reaction IrH(PF₃)₂(g) → IrH(PF₃)(g) + PF₃(g); PBE0-D3(BJ)//ωB97X-D3(BJ) (remark: not checked against measurements); bond dissociation energy at 0 K 2.10 eV
the gas-phase dissociative electron attachment e⁻ + Ge(OH)(OiPr) → Ge(OH) + OiPr⁻; CCSD(T)//ωB97X-D3(BJ) (remark: not checked against measurements); thermochemical threshold energy at 0 K 2.34 eV
isolated neutral Si–Au diatomic system, lowest state found, E(AB) − E(A) − E(B); scalar-relativistic r2SCAN (remark: not checked against measurements); interaction energy (2 Å apart) -2.916 eV
low-density amorphous InGaZnO₄ (5.53 g/cm³), In atom (bonded to 6 O; 3.84 Å from the defect) at an O vacancy (charge 0; the missing O was bonded to 2 Ga and 3 Zn; nearest metals Zn at 1.7 Å, Ga at 1.7 Å, Ga at 2.3 Å, Zn at 2.4 Å and Zn at 2.5 Å); r²SCAN (remark: such values missed their lab check, which had only other elements; a learned potential made the glass); quadrupole coupling C_Q of ¹¹⁵In -132 MHz; field-gradient asymmetry η 0.39
cleavage of the acetylacetonate ligand from adsorbed Al(C₂H₅)₂(acac) on Al/Rh-terminated RhAl(110) (both fragments remaining adsorbed), acac: acetylacetonate; RPBE//rev-vdW-DF2 (remark: this method puts whole depositions too far uphill); reaction energy (each species adsorbed separately) 0.44 eV
wurtzite AlN (space group P63mc), Ge on N's site, charge 0, spin 1/2, about C1 symmetry, nucleus: Al with 3 N at 1.85 to 1.88 Å and 1 Ge at 2.28 Å, 2.28 Å from the atom with the most spin; r2SCAN on HSE06 geometries (remark: the isotropic part lacks core polarization); isotropic ²⁷Al hyperfine coupling a 105 MHz; axial ²⁷Al hyperfine coupling b (A∥ = a + 2b) 17.4 MHz
gaseous MoMeCl3, name: trichloro(methyl)molybdenum; r2SCAN-D4//ωB97X-D3(BJ) (remark: not checked against measurements); vertical ionization energy 8.36 eV; adiabatic ionization energy 8.24 eV; vertical electron affinity 1.36 eV; adiabatic electron affinity 2.12 eV; anion vertical detachment energy 2.76 eV
isolated neutral Cd–Ir diatomic system, lowest state found, impact parameter b = 0, vs. E_cm; scalar-relativistic r2SCAN (remark: not checked against measurements; lacks spin-orbit coupling, which matters here); distance of closest approach (at 1 eV) 2.089 Å; distance of closest approach (at 3 eV) 1.966 Å; distance of closest approach (at 10 eV) 1.755 Å; distance of closest approach (at 30 eV) 1.514 Å; distance of closest approach (at 100 eV) 1.236 Å
polar orthorhombic (Pca21) ZrO₂ with Ti on 9.38% of the cation sites, 0 GPa, one Zr₂₉Ti₃O₆₄ quasirandom supercell, spatially uniform +P to −P switching, tetragonal pathway; r2SCAN+rVV10; volume per cation site (at the transition state) 33.71 Å³; calculated band gap (at the transition state) 3.55 eV
interstitial Cu in borosilicate glass at 4 B : 15 Si, cell average, taking the minimum-energy configuration from each cell; r²SCAN (remark: not checked against measurements; the glass is a bond-switching model); transition level above valence band (+2/+1) 0.01 eV; transition level above valence band (+1/-1) 4.56 eV
In₂O₃ (amorphous), O atom (bonded to 4 In; 2.92 Å from the defect) at an O vacancy (charge +2; the missing O was bonded to 4 In; nearest metals In at 2.3 Å, In at 2.5 Å, In at 2.5 Å, In at 2.6 Å and In at 3.1 Å); r²SCAN (remark: not checked against measurements; a learned potential made the glass; without the cell's charged background, about 0.2 eV higher per unit of positive charge; with the core hole its sign may differ); initial-state O 1s binding-energy shift (relative to its element's mean in the defect-free film) 0.50 eV; initial-state O 1s binding-energy shift (relative to the same atom without the defect) 0.43 eV
D022 TaPd₃ (space group No. 139); r2SCAN + spin-orbit coupling (remark: not checked against measurements); Fermi surface area summed over both spins 20.0 Å⁻²; mean Fermi velocity 6.23 ×10⁵ m/s; density of states at the Fermi level 0.330 states/(eV atom)
oxygen vacancy near the interface between a HfO₂/SiO₂ stack and Si₀.₅Ge₀.₅(001) strained to the silicon lattice, 0.1 Å into the amorphous SiO2 from interface 1, the upper (001) face of Si0.5Ge0.5 against SiO2, at a site bonded to 2 Si; HSE06 (remark: one site in one model; not converged with the cell's size; this method missed its lab check); effective correlation energy U (charge -1) -1.80 eV
NiSi (space group Pnma), free-standing 1.84 nm thick (010) film, 11 atomic layers, with 3.5 N atoms/nm² adsorbed in an ordered layer on the top face, 300 K, current along [100]; RPBE on rescaled r2SCAN geometries (remark: not checked against measurements); ballistic conductance per width (Fermi level shifted by -0.2 eV) 11.1 G₀/nm; ballistic conductance per width (Fermi level shifted by -0.1 eV) 10.8 G₀/nm; ballistic conductance per width (Fermi level shifted by +0.1 eV) 11.9 G₀/nm; ballistic conductance per width (Fermi level shifted by +0.2 eV) 12.5 G₀/nm
chlorine impurity at the CSL Σ9 (221)[1-10] symmetric tilt boundary in fcc iridium, 1 solute atom per 0.89 nm²; RPBE (remark: the same calculation in r2SCAN missed its lab check); segregation energy from a substitutional site in bulk Ir (negative if bound) (most stable site) -1.70 eV
Zn(acac)2 adsorbed on α-cristobalite SiO2(101) with 4.9 single silanols per nm², molecularly adsorbed at 0.61 per nm²; r2SCAN+rVV10 (remark: this method missed its lab check); adsorption energy (negative if bound) -1.31 eV